DFT results

Co(0001) (clean surface), surface Co atom (bonded to 9 Co, and to C and S of the adsorbate; 0.3 Å above the adsorbate-free surface's top heavy atom) beside reacted thiophene (rearranged), coverage 1.19 per nm²
functional: PBEsol ΔSCF on r2SCAN+rVV10 geometries
remark: its lab check passed, but had no case like this; its calibration, in a metal, may not carry over; other products may be lower; about the mean of a spin-split line
core-level Co 2p3/2 binding energy (from the Fermi level, calibrated to one measured line): 778.38 eV